BaCdCu2P2 (space group P-3m1) by DFT (r2SCAN) → formation energy -0.48 eV per atom